First-principles data

MACE-MPA-0 (machine-learned potential) predicts that aluminum nitride (+0.5% biaxial strain parallel to (10$\bar{1}$0)) has a strain energy per atom of 0.546 meV/atom and a half-trace of the in-plane stress tensor (compression negative) of 1.653 GPa.
MACE-MPA-0+D3(BJ) (machine-learned potential) gives ordered W$_{0.5}$Mo$_{0.5}$S$_{2}$ (P$\bar{3}$m1) (+1% biaxial strain parallel to (0001)) a strain energy per atom of 3.692 meV/atom and a half-trace of the in-plane stress tensor (compression negative) of 3.233 GPa.
rigid-ion Morse (force field) gives ordered Mg$_{0.5}$Zn$_{0.5}$O (P3m1) (+3% biaxial strain parallel to (0001)) a strain energy per atom of 14.93 meV/atom and a half-trace of the in-plane stress tensor (compression negative) of 6.534 GPa.
PBE gives Zn$_{3}$Cd$_{3}$Se$_{2}$Te$_{4}$ (P3m1) ([1$\bar{1}$00] axis strained by +3%, remaining dimensions unchanged) a strain energy per atom of 5.196 meV/atom and a uniaxial stress (+ tensile, − compressive) of 1.871 GPa.